Calculated properties

With DFT (r2SCAN), we obtain for SrB5O7F3 (space group Cmc21) an energy offset between the first and second valence bands of 0.00 eV. Calculations on CCo2P2Sr2 (space group C2/m) with DFT (r2SCAN) yield a formation energy per atom of -0.6 eV atom⁻¹. Calculations on MnPd5Sb (space group P4/mmm) with DFT (r2SCAN) (remark: metallic, and in good metals electrons carry most of the heat) yield a B/G ratio of 2.72, a longitudinal wave velocity of 4.68 km/s, a v_t of 2.32 km/s, an average sound velocity of 2.61 km/s, a Debye temperature of 304 K and an amorphous limit of the lattice thermal conductivity of 0.80 W/(m·K). With r2SCAN+rVV10, we obtain for CdInAlTeSe3 (space group P1) an electron m* at 13° relative to [11−1] of 0.16 m0, an electron m* at 14° relative to [1−10] of 0.20 m0 and an electron m* at 15° relative to [111] of 0.22 m0.